Calculated properties

## Ge3SnSi2N8 (C2)
GGA-PBEsol results
average high-frequency dielectric constant: 5.682

## BiSbSe₂Te (R3m), nanosheet, 3-layer slab
PBE+D3(BJ) results
EA: 4.8 eV